First-principles data

At the PBE0 level, Ga on Mg's site next to N on O's site in MgO (space group Fm-3m) (remark: Ga_Mg–N_O(+4) may not be converged) shows an E_bind for (Ga_{Mg}–N_{O})⁴⁺ from Ga_{Mg}¹⁺ + N_{O}³⁺ (> 0 is attractive) of -0.75 eV.